Calculated properties

α-BaZn$_{2}$As$_{2}$ by r2SCAN+rVV10 => shear modulus 36 GPa, Young modulus 91 GPa
CuGeAsS in Pmn2$_{1}$, no. 31 by an optimally tuned hybrid with spin-orbit coupling => calculated E$_{g}$ 0.80 eV
LaY$_{4}$Ag$_{5}$ in P4/mmm, no. 123 by r2SCAN => heat of formation -0.31 eV per atom
(011)-oriented MnP-type platinum monogermanide surface by BEEF-vdW, on RPBE's structures => energy of adsorption E$_{ad}$ of oxygen at the BEEF-vdW level 1.00 eV, adsorption energy ΔE$_{ads}$ of CO calculated with the BEEF-vdW functional -0.47 eV, ΔΔE_ads(O − CO) from DFT with BEEF-vdW 1.47 eV
HgNi$_{3}$O$_{6}$ in C2/m, no. 12 by r2SCAN (remark: the magnetic order is undecided) => magnetic moment 0.00 Bohr magnetons per atom
ordered BeSe$_{0.5}$S$_{0.5}$ in P$\bar{4}$m2, no. 115 by DD-r2SCANH with spin-orbit coupling => calculated E$_{g}$ 3.91 eV
Na$_{2}$ZrO$_{3}$ (sodium zirconate) in C2/c, no. 15 by HSE06 => cell volume per atom 12.1 Å^3/atom
ScAsTe in Pnma, no. 62 by rev-vdW-DF2 => magnetic moment 0.00 Bohr magnetons per atom
(31$\bar{1}$)-oriented HfZr$_{2}$O surface in C2/c, no. 15 by r2SCAN => electron work function 3.68 eV
Tl$_{2}$SeO$_{4}$ (thallium selenate) in Pnma, no. 62 by r2SCAN+rVV10 => heat of formation -0.93 eV per atom [experiment: formation enthalpy -151 kcal/mol (298 K)]
(001)-oriented Eu$_{4}$In$_{2}$N surface in I4$_{1}$/amd, no. 141 by r2SCAN => electron work function 3.02 eV
LiNd$_{2}$Si$_{2}$ in P4/mbm, no. 127 by r2SCAN => cell volume per atom 23.9 Å^3/atom
Ge4S9 in Pca21 by r2SCAN+rVV10 => K$_{0}$ 13 GPa
NbFeBe in Imma, no. 74 by PBEsol => heat of formation -0.21 eV per atom
BaLa$_{2}$ZnS$_{5}$ in I4/mcm, no. 140 by r2SCAN => shear modulus 35 GPa, Young modulus 88 GPa
rutile titanium dioxide in P4$_{2}$/mnm, no. 136, Na at an interstitial site (Na$_\text{i}$) by r2SCAN, against HSE06's band edges => position of the defect's donor level below E$_{CBM}$ 0.15 eV, deepest defect transition level, from the nearer of the VBM and CBM 0.15 eV